Calculated properties

DD-r2SCANH with spin-orbit coupling gives As4S4 in C2/c a calculated band gap of 2.85 eV. Experiment gives As4S4 (realgar, P21/c) an optical gap of 2.4 eV (photoconductivity).

DFT (r2SCAN) predicts that Sc4SbTe4 in C2/m has a calculated band gap of 0.00 eV.

r2SCANh gives ZrMnSr2O6 in Fm-3m, #225 a calculated band gap of 3.28 eV.

hybrid DFT (HSE06) predicts that SrMg2(PO4)2 in P-3 has a calculated band gap of 6.69 eV.

hybrid DFT (HSE06) gives ordered Hg0.2Cd0.8S in R3m, #160 a calculated band gap of 1.54 eV.

DFT (r2SCAN) predicts that PdRhLaGe2 in P4/nmm, #129 has a calculated band gap of 0.00 eV.

hybrid DFT (HSE06) gives PbMoF6 in P-1 a calculated band gap of 2.20 eV.

DFT (r2SCAN) predicts that CuCrRhSe4 in Imma has a calculated band gap of 0.00 eV.